When near-interface oxygen vacancy in a-HfO₂/a-Al₂O₃ (d = 1.7 Å from interface 2 into a-HfO₂, first shell 1 Al / 2 Hf) is calculated with HISS (remark: one site in one model; shallow levels aren't counted; includes a wider rearrangement of the stack; the carrier is trapped on other atoms nearby; a lower structure may be missing), the stable charge with the Fermi level at the VBM of amorphous HfO2 is 2 e and the stable charge with the Fermi level at the CBM of amorphous HfO2 is -1 e.
When one HCl molecule in amorphous SiO₂ network averaging 1/6 OH group per Si atom (model stoichiometry Si₃₆O₇₅H₆) (most stable site in a single supercell, center 2.79 Å from the nearest unperturbed host atom, shortest guest–host distance d(H–O) = 1.69 Å) is calculated with r²SCAN+rVV10 (remark: not checked against measurements; the glass is a bond-switching model), the solution energy (from the free gas, negative if bound) is -0.46 eV and the zero-point correction to the solution energy is 0.06 eV.